DFT results

When rhombohedral LiCaRuGa₃ (R3m) is calculated with HSE06 hybrid DFT, the heat of formation is -0.4 eV/atom.
We ran r2SCAN meta-GGA on PtRhSi (F-43m) and found that its heat of formation is -0.9 eV/atom.
When monoclinic Zr₃Se₄TeS (Cm) is calculated with rVV10, the heat of formation is -1.3 eV/atom.
We ran PET-OMat-S+D3(BJ) (machine-learned potential) on tetragonal MgAlNS (P4/mmm) and found that its heat of formation is -0.8 eV/atom.
When orthorhombic AgAlTe₂ (Pmn2₁) is calculated with rev-vdW-DF2, the heat of formation is -0.3 eV/atom.
When monoclinic Ba₃Sr₃S₂Se₄ (C2) is calculated with HSE06 hybrid DFT, the heat of formation is -2.3 eV/atom.
When cubic HfRhPdSn (F-43m) is calculated with r2SCAN meta-GGA, the heat of formation is -0.7 eV/atom.
When cubic ordered Hf₀.₅Zr₀.₅Mo₂ (F-43m) is calculated with PET-OMat-S (machine-learned potential), the heat of formation is -0.1 eV/atom.
We ran DFT-LDA on tetragonal HfPtAg (I4mm) and found that its heat of formation is -0.7 eV/atom.
When W2TiSi2C5 (R3m) is calculated with r2SCAN+rVV10, the heat of formation is 0.1 eV/atom.
When Ru2Pt (I4/mmm) is calculated with optB86b-vdW, the heat of formation is 0.0 eV/atom.
We ran N12 on rhombohedral Ba₃Mg₃SbAs₂H₃ (R3) (remark: doubtful: it includes the strain energy of another functional's geometry) and found that its heat of formation is -0.6 eV/atom.
We ran PET-MAD-S 1.6 (machine-learned potential) on triclinic Na₃LuBrCl₅ (P1) and found that its heat of formation is -2.2 eV/atom.
When tetragonal V₂Tl (I4/mmm) is calculated with HSE06 hybrid DFT, the heat of formation is 0.2 eV/atom.
When SrGa2P2 (P63/mmc) is calculated with GGA-PBEsol, the heat of formation is -0.7 eV/atom.
When tetragonal ordered Ba₀.₅Sr₀.₅GaGe (P4mm) is calculated with r2SCAN meta-GGA, the heat of formation is -0.4 eV/atom.
When trigonal Ni₂Ga₂Ge (P-3m1) is calculated with HSE06 hybrid DFT (remark: doubtful: it includes the strain energy of another functional's geometry), the heat of formation is -0.4 eV/atom.
When monoclinic K₄Pb₂Bi₃Sb (Cm) is calculated with GGA-PBEsol, the heat of formation is -0.2 eV/atom.
We ran GGA-PBEsol on trigonal GaZn₅ (P-3m1) and found that its heat of formation is 0.0 eV/atom.
When orthorhombic PdSb₂ (Pnnm) is calculated with DFT-LDA (remark: doubtful: it includes the strain energy of another functional's geometry), the heat of formation is -0.3 eV/atom.
When Mo2SnS2Se4 (P3m1) is calculated with rVV10, the heat of formation is -0.4 eV/atom.
When tetragonal YScInN₃ (I4mm) is calculated with GGA-PBEsol, the heat of formation is -1.2 eV/atom.
When Nb4TaC2N3 (P-6m2) is calculated with GGA-PBEsol, the heat of formation is -0.9 eV/atom.
We ran rev-vdW-DF2 on tetragonal Ga₄NAs₂Sb (I-42m) (remark: doubtful: it includes the strain energy of another functional's geometry) and found that its heat of formation is -0.2 eV/atom.